Calculated properties

At the HSE level, Cu on Ga's site in amorphous Ga2O3 (mean over sites) (remark: this method missed its lab check; a learned potential made the glass) shows a vertical level below conduction band (charge -2 to -1) of 1.51 eV.